First-principles data

1. RbO3 (P21/c), (010) surface, ending in O over O and Rb2O2, from the bulk band edges: DFT-HSE06 valence band maximum below the vacuum level 6.3 eV
2. PbBiVO5 (C2/m), (001) surface, ending in O over V: DFT-r2SCAN calculated surface gap 2.82 eV